{"compound": "NaAgCdSiTe4", "space_group": "I-4", "system": "on the lattice of NaAgZnSiTe4", "method": "PBEsol", "computed band gap [eV]": 1.2}
{"compound": "RbAlPH", "space_group": "P6₃mc, hexagonal", "system": "under biaxial strain of +1.5% in the (0001) plane", "method": "PBEsol", "remark": "without LO-TO splitting", "maximum zone-center phonon frequency (no LO-TO splitting) [cm^-1]": 1654}
{"compound": "Al₅P₂As₂Bi", "space_group": "R3m, rhombohedral", "system": "under biaxial strain of -1.5% in the (0001) plane", "method": "r2SCAN", "min. optical phonon freq. at Γ (imag. as negative) [cm^-1]": 37.07}
{"compound": "HfRuRhGa", "space_group": "F4̄3m, cubic", "system": "under biaxial strain of +3% in the (001) plane", "method": "r2SCAN", "ρ [g/cm3]": 11.95, "nearest-neighbor distance averaged over all atoms [Å]": 2.735, "shortest Rh–neighbor distance in the first coordination shell [Å]": 2.735, "maximum first-shell bond length around rhodium [Å]": 2.735, "εzz (z normal to the (001) plane) [%]": -2.132}
{"compound": "AlB", "space_group": "R3m", "method": "MS-PBEl", "electronic DOS in a window of about ±0.2 eV centered on the Fermi energy [states/eV per atom]": 0.193, "avg. Fermi velocity vF [10⁵ m/s]": 11.94}
{"compound": "HgZn₂CdSSe₃", "space_group": "Cm, monoclinic", "system": "under biaxial strain of +1.5% in the (001) plane", "method": "PBEsol", "average volume per atom [Å^3/atom]": 25}
{"compound": "K₂Cd₂SSe₂", "space_group": "C2/m, monoclinic", "method": "optB86b-vdW", "effective mass of electrons [mₑ]": 0.20}
{"compound": "AuCu₆Si", "space_group": "P6̄m2, hexagonal", "method": "PBEsol", "average volume per atom [Å^3/atom]": 12}